Simulation summary

Calculations on the (102) facet of orthorhombic YAsTe in #62 (outermost layer a half layer of As, subsurface Te, from the bulk band edges) with hybrid DFT (HSE06) yield an electron affinity of 4.96 eV. With r2SCAN+U, we obtain for the (001) facet of monoclinic strontium cobalt oxide (Sr6Co5O15) in #5 (outermost layer 2 O, subsurface Sr, from the bulk band edges) an electron affinity of 3.67 eV. With r2SCAN+rVV10, we obtain for the (101) surface of UO2(SeO3) in P21/m (ending in 2 O over 2 O and O, from the bulk band edges) an electron affinity of 5.38 eV. With hybrid DFT (HSE06), we obtain for the (10-1) surface of Ag3PO4 in C2/c (ending in half a plane of Ag over O, from the bulk band edges) an electron affinity of 4.13 eV.